- Cs2ThH2S4(110) surface in P-1, 13.1 Å film: HSE06 electron affinity 1.80 eV
- HfTeSe4 in C2/m, sheet, 2 layers: optB88-vdW electron affinity 4.93 eV